Crystal  Space group  Case  Theory  Remark  ¹⁷O principal hyperfine coupling constant (smallest in magnitude) [MHz]  Intermediate-magnitude principal value of the ¹⁷O hyperfine tensor [MHz]  ¹⁷O principal hyperfine coupling constant (largest in magnitude) [MHz]  Core contribution to the ¹⁷O Fermi contact term [MHz]
A-type La2O3  -  F incorporated on the O sublattice (F_{O}), charge 0, spin 1/2, on the O site with 6 La at a mean 2.73 Å, about C3v symmetry, nucleus: O with 4 La at 2.33 to 2.46 Å, 2.46 Å from the atom with the most spin, mean of 3 alike  DFT-HSE06  this charge is never the stable one; the defect's images may have set the spin's place  1.12  1.15  -9.52  2.51
α-quartz SiO2  P3_221  B incorporated on the Si sublattice adjacent to Ga incorporated on the Si sublattice (B_{Si}–Ga_{Si}), charge -1, spin 1/2, about C1 symmetry, nucleus: O with 1 B at 1.53 Å and 1 Ga at 1.91 Å, with the most spin  DFT-HSE06  -  75.9  78.2  -315  110
alpha-quartz GeO2  P3121  vacancy of O next to a vacancy of O, charge +1, spin 1/2, about C1 symmetry, nucleus: O with 2 Ge at 1.73 to 1.76 Å, 3.88 Å from the atom with the most spin  DFT-HSE06  this charge is never the stable one  -8.74  -9.13  -31.5  5.94
ordered Hf0.5Zr0.5O2  Pc  vacant O site (Va_{O}), polar orthorhombic phase, Hf and Zr in alternate (001) planes, charge +1, spin 1/2, on the O site with 1 Hf and 2 Zr at a mean 2.11 Å, about C1 symmetry, nucleus: O with 2 Zr at 2.14 to 2.15 Å and 2 Hf at 2.14 to 2.29 Å, 2.15 Å from the atom with the most spin  DFT-HSE06  -  -11.3  -11.3  -17.4  1.37
alpha-Al2O3  -  C incorporated on the Al sublattice adjacent to a H interstitial defect (C_{Al}–H_{i}), charge +1, spin 1/2, about C1 symmetry, nucleus: O with 1 C at 1.39 Å and 3 Al at 1.95 to 2.22 Å, 1.39 Å from the atom with the most spin  DFT-HSE06  this charge is never the stable one  0.83  -1.80  -43.0  8.75
monoclinic HfO2  -  O self-interstitial (O_{i}), charge +1, spin 1/2, about C1 symmetry, nucleus: O with 3 Hf at 2.07 to 2.13 Å and 1 O at 2.20 Å, 2.2 Å from the atom with the most spin  DFT-HSE06  -  -0.47  -0.83  -103  29.0
β-Ga2O3  C2/m  P incorporated on the O sublattice (P_{O}), charge +2, spin 1/2, on the O site with 3 Ga at a mean 1.91 Å, about C1 symmetry, nucleus: O with 3 Ga at 1.84 to 1.99 Å, 2.87 Å from the atom with the most spin  DFT-HSE06  this charge is never the stable one  -23.5  -23.6  -51.2  7.22
InGaZnO4  P2/m  Hf incorporated on the In sublattice adjacent to an O self-interstitial (Hf_{In}–O_{i}), Ga and Zn ordered in rows, charge +2, spin 1/2, on the In site with 6 O at a mean 2.19 Å, about Cs symmetry, nucleus: O with 1 Zn at 2.03 Å, 1 Hf at 2.17 Å and 2 In at 2.17 to 2.19 Å, 2.67 Å from the atom with the most spin, mean of 2 alike  DFT-HSE06  -  -1.19  -1.19  -10.2  2.31
sinoite (Si2N2O)  -  H interstitial defect (H_{i}), charge 0, spin 1/2, about Cs symmetry, nucleus: O with 2 Si at 1.62 to 1.63 Å, 2.81 Å from the atom with the most spin  DFT-HSE06  this charge is never the stable one  0.60  0.77  -2.51  0.61
monoclinic ZrO2  -  C incorporated on the O sublattice adjacent to a H interstitial defect (C_{O}–H_{i}), charge 0, spin 1/2, on the O site with 3 Zr at a mean 2.09 Å, about C1 symmetry, nucleus: O with 4 Zr at 2.17 to 2.31 Å, 2.91 Å from the atom with the most spin  DFT-HSE06  this charge is never the stable one  -6.17  -6.26  -15.6  2.29
zincite (ZnO)  -  Au incorporated on the Zn sublattice (Au_{Zn}), charge +2, spin 1/2, about Cs symmetry, nucleus: O with 3 Zn at 1.95 to 2.06 Å and 1 Au at 2.01 Å, 3.48 Å from the atom with the most spin, mean of 2 alike  DFT-HSE06  -  4.23  6.48  -22.8  6.87
rutile TiO2  P42/mnm  Mg on Ti's site, charge -1, spin 1/2, about Cs symmetry, nucleus: O with 1 Mg at 2.08 Å and 2 Ti at 2.08 to 2.10 Å, with the most spin  DFT-HSE06  this charge is never the stable one  81.1  82.5  -310  112